DFT results

| crystal | space group | case | theory | remark | result |
|---|---|---|---|---|---|
| all-amorphous HfO2-on-SiO2 stack | - | O vacancy with added 2 F (charge 0; 0.8 Å into the amorphous HfO2 from the interface; nearest its centre are F at 0.9 Å, F at 1.3 Å and Hf at 1.8 Å) in a stack | PBEsol on HSE06 geometries | atoms' shifts narrowly missed their lab check; one small model of the interface; includes a wider rearrangement of the stack | defect-induced ΔEB(O 1s) (initial state, one atom 3.6 Å from the defect center, 2nd highest of 3 distinct values there) -0.15 eV; initial-state contribution to the defect-induced O 1s binding-energy shift ΔEB of an individual atom 3.6 Å from the defect center (algebraically largest of 3 distinct shifts at that distance) 0.05 eV; initial-state Hf 4f XPS shift produced by the defect at a single atomic site 3.7 Å from its center 0.11 eV; initial-state O 1s XPS shift produced by the defect at a single atomic site 4.1 Å from its center -0.20 eV; initial-state Si 2p XPS shift produced by the defect at a single atomic site 4.1 Å from its center -0.13 eV; initial-state Si 2p XPS shift produced by the defect at a single atomic site 4.2 Å from its center 0.51 eV |
| bare CoSi2(111) slab whose topmost trilayer is Si–Co–Si | - | In atom (bonded to 3 C, and to Co of the surface) of intact adsorbed InMe3, coverage 0.91 per nm² | r²SCAN on r²SCAN+rVV10 geometries | at best metastable, as a reacted form is lower | Bader atomic charge q(In) in the electronic ground state 1.04 e; final-state Bader charge of In, including the core-hole charge 1.29 e; change in adsorbate Bader electron population from the ground state to the core-hole state (overestimates electron transfer) 0.66 |
| the reaction Si2Cl6* → 2 SiCl3* on Si-terminated NiSi2(111) precovered with 5.2 CH2CHCH2 per nm² | - | 1.15 nm² cell | optB88-vdW//rev-vdW-DF2 | the same calculation in rev-vdW-DF2 missed its lab check on clean surfaces' barriers; the layer has a lower arrangement that the search missed; the barrier may be too high, as the path starts above the reactants' lowest state; the surface itself rearranges; the layer rearranges into a higher form than its reference, and a lower one may exist; the search may have missed a lower arrangement of the layer; the barrier may be too low, as DFT didn't follow the whole path | ETS − E(gas-phase reactant) 5.96 eV |
| β-Si3N4(0001) with 6.0 NH2 and 6.0 NH per nm² | - | etch step (*N)2(*NH)Si(SH) + HF(g) + H2O(g) → (*N)2SiF(SH) + *NH2 + H2O(g) (HF breaking the Si-N back bond (to *NH), with H2O as the proton's relay), 1.50 nm² cell | r²SCAN+rVV10 | the path runs on past a lower adduct | interatomic distance between the newly bonded Si and F atoms in the product 1.67 Å; interatomic distance between the newly bonded N and H atoms in the product 1.00 Å |
| Pt2Si (platinum silicide) | I4/mmm | isolated [100] nanowire with a diameter of 1.09 nm, made, 24 atoms per repeat, as Pt16Si8, 300 K, current along the wire | r2SCAN | not checked against measurements | ballistic conductance at E − EF = -0.2 eV 7.70 G₀; ballistic conductance at E − EF = -0.1 eV 7.16 G₀; ballistic conductance at E − EF = +0.1 eV 6.08 G₀; ballistic conductance at E − EF = +0.2 eV 5.02 G₀ |
| antiferrodistortive SrTiO3 | - | Sc at the Ti position (Sc_Ti), charge -1, atom: O with 1 Ti at 1.88 Å, 1 Sc at 2.04 Å and 4 Sr at 2.66 to 2.88 Å, 2.0 Å from the defect | r2SCAN | - | ground-state q_Bader(O) -1.33 e; Bader charge difference Δq of O (defective minus pristine crystal) -0.02 e |
| interstitial Si near the interface of Si4O5N2 on Si(001) | - | 0.3 Å into the amorphous Si4O5N2 from interface 1, bonded to 1 N + 3 Si at charge +2, bonded to 1 O + 2 Si at charge -2, Fermi level at the VBM of Si, against Si | r2SCAN | one site in one model; includes a wider rearrangement of the stack; the defect moves or rebonds away from this site; not checked against measurements | ΔHf (q = -2) 4.32 eV |
| ZnInGaO4 (zinc indium gallium oxide) | R3m | W at the In position (W_In), ordered model, charge +2, 1 unpaired electron, no free-carrier scattering, 1e20 defects/cm³, averaged over directions | HSE06 (partly with r²SCAN force constants) + T-matrix and Boltzmann transport | the same calculation in r2SCAN missed its lab check on dopants that give free carriers; the defect's scattering is probably a little low; leaves out scattering by the defect's spin or reorientation; the change in the bonds probably reaches beyond the atoms calculated; the real, disordered material conducts heat much less well | κph at 300 K for a 20 nm phonon-boundary scattering length 4.90 W/mK; κph at 300 K for a 100 nm phonon-boundary scattering length 8.08 W/mK; κph at 300 K for a 1000 nm phonon-boundary scattering length 13.2 W/mK |